Calculated properties

We ran DFT (r2SCAN) on the (1 0 0) face of GaZn3Pt4 (I4/mmm, tetragonal) (4.0 Å thick film) (remark: doubtful) and found that its density of states within about 0.2 eV of the Fermi level is 0.421 states/eV per atom.
We ran DFT (r2SCAN) on the (1 1 1) face of Mg2Ca6N (Fm-3m, cubic) (17.7 Å thick film) and found that its density of states within about 0.2 eV of the Fermi level is 0.791 states/eV per atom.
When aluminum-site antimony in AlCoMn2 (F-43m, cubic) (25% Sb doping) is calculated with PBEsol+U (remark: doubtful: the cell isn't fully relaxed), the net spin moment of the cell is 38.71 μB and the largest spin moment on one atom is 4.230 μB.
When calcium-site yttrium in melilite-type CoCa2Si2O7 (1 out of 8) is calculated with DFT (r2SCAN), the substitution energy is 0.57 eV.
We ran MACE-MPA-0 (machine-learned potential) on SnMg4GeO8 (Cm, monoclinic) (remark: doubtful: the cell and its end members may not have kept one structure) and found that its energy of mixing from Mg2GeO4 and Mg2SnO4 in the Cmc21 structure is 8.312 meV/atom.
We ran HSE03 on platinum-site hafnium in A15 PtNb3 (Pm-3n, cubic) (1 out of 8) and found that its density of states within about 0.4 eV of the Fermi level is 0.820 states/eV per atom.
When beryllium-site boron (site 1 of 2) in Be2MgTe3 (Cc, monoclinic) (1 out of 12) is calculated with DFT (PBEsol) (remark: doubtful), the substitution energy is 3.26 eV.
We ran DFT (r2SCAN) on a neutral Cu-on-Al antisite (next to 2 Al, 4 Cu, 3 Nb and 3 Ta) in TaNbCu2Al2 (Amm2) (36-atom cell, from the pure elements) and found that its formation energy is 1.27 eV.
When the (11-20) face of ordered Cd0.75Zn0.25S (R3m, rhombohedral) (4.0 Å thick film) is calculated with hybrid DFT (HSE06), the theoretical band gap is 3.22 eV.
We ran DFT (r2SCAN) on copper-site magnesium in Cu2GeS2Se (Imm2, orthorhombic) (1 out of 10) and found that its lattice constant a is 3.944 Å, its lattice constant b is 11.29 Å, its lattice constant c is 5.337 Å, its mean distance from the doped site to its 4 nearest neighbours is 2.480 Å and its change in volume per atom is 2.429 %.
When Pb substituting for Al (next to 6 Al and 8 Ru) in Ru3CuAl4 (Pmmm) (1 in 16) is calculated with DFT (r2SCAN), the density of states within about 0.4 eV of the Fermi level is 0.267 states/eV per atom.
We ran MACE-MPA-0 (machine-learned potential) on the (001) surface of Ti2NiP (P21/m) (12.9 Å film) and found that its surface energy is 2.17 J/m².
We ran r2SCAN+D3(BJ) on the (100) surface of Ag2CuSnSe4 (I-4) (5.9 Å film) and found that its density of states within about 0.2 eV of the Fermi level is 0.461 states/eV per atom.
When MnInF3 (C2/m, monoclinic) is calculated with DFT (r2SCAN) (remark: not the ground state), the formation energy is -2.41 eV per atom.
When the (10-10) surface of TiNb2Zn6 (P6/mmm) (6.3 Å film) is calculated with DFT (r2SCAN), the density of states within about 0.2 eV of the Fermi level is 0.923 states/eV per atom.
We ran DFT (r2SCAN) on CdSiSb2 (I-42d) and found that its elastic constant C33 is 69.80 GPa, its elastic constant C44 is 34.92 GPa, its Poisson's ratio (Hill average) is 0.284, its longitudinal speed of sound in a polycrystal is 4.047 km/s, its transverse speed of sound in a polycrystal is 2.224 km/s and its elastic Debye temperature is 236.5 K.
When Cu2SiSeTe2 (Cmc21) is calculated with LAK, the theoretical band gap is 0.60 eV.
When the (0 0 1) face of TlBeBr3 (C2/m, monoclinic) (16.3 Å thick film) is calculated with PET-MAD-S 1.6 (machine-learned potential), the surface energy is 0.05 J/m².
When ZrNiCuAl (F-43m) is calculated with DFT (r2SCAN), the lattice constant a is 6.139 Å, the density is 6.902 g/cm³, the mean distance to the nearest neighbour is 2.658 Å and the shortest distance between two atoms is 2.658 Å.
When strontium-site barium in AuSrSi (P-3m1, trigonal) (1 out of 18) is calculated with optB88-vdW, the density of states within about 0.4 eV of the Fermi level is 0.630 states/eV per atom.
When Ca2PF (Pmmn, orthorhombic) is calculated with HSE12s, the theoretical smallest direct gap is 1.919 eV.
We ran r2SCAN+SOC on gallium-site indium in GaTaHfC (P-3m1, trigonal) (1 out of 8) and found that its substitution energy is 0.47 eV.
When the (1 1 0) face of Cu2Ag (I4/mmm, tetragonal) (9.6 Å thick film) is calculated with DFT (PBEsol), the density of states within about 0.2 eV of the Fermi level is 0.263 states/eV per atom.
When the neutral zinc vacancy (next to 1 S, 1 Se and 2 Te) in Zn6S3Se2Te (Cm, monoclinic) (supercell of 36 atoms) is calculated with hybrid DFT (HSE06), the mean outward shift of the defect site's first shell of neighbours is -0.247 Å and the largest shift of a host atom is 0.583 Å.